At the DFT-LDA level, NbVC(11-20) surface (#156) (film thickness 7.6 Å) shows a workfunction of 3.3 eV.
At the r2SCAN meta-GGA level, a cadmium atom occupying a palladium lattice site (4-fold site) in Pd2Si (#62) (1 out of 16) shows an electronic DOS in a window of about ±0.4 eV centered on the Fermi energy of 0.227 states/eV per atom.
According to AM05, a neutral aluminum vacancy (site 1 of 4) in InAl4P3As2 (#160) (40-atom cell, chemical potentials of the pure elements) (remark: doubtful: it includes the strain energy of another functional's geometry) has a formation energy E_f of 3.9 eV.
According to r2SCAN+rVV10, a neutral Pt interstitial in 1T-PtSe2 (P-3m1) (under -1.5% of biaxial strain in the (0001) plane, 27-atom cell) has an electronic DOS in a window of about ±0.4 eV centered on the Fermi energy of 0.337 states/eV per atom.
At the DFT (PBEsol) level, TiIn (#123) shows a lattice parameter a of 2.962 angstrom, a lattice parameter c of 4.191 angstrom, a mass per unit volume of 7.347 g cm⁻³, a mean nearest-neighbour distance of 2.962 angstrom and a shortest interatomic distance of 2.962 angstrom.
At the DFT (PBEsol) level, Cu2InAlO4(10-10) surface (#164) (film thickness 10.6 Å) shows a VBM depth below vacuum of 5.0 eV.
At the DFT (PBE) level, SiGe (Imm2) shows a calculated minimum vertical band gap of 0.525 eV.
According to WC, a neutral F interstitial in Ta2F (Fmmm) (36-atom cell) has an electronic DOS in a window of about ±0.4 eV centered on the Fermi energy of 0.610 states/eV per atom.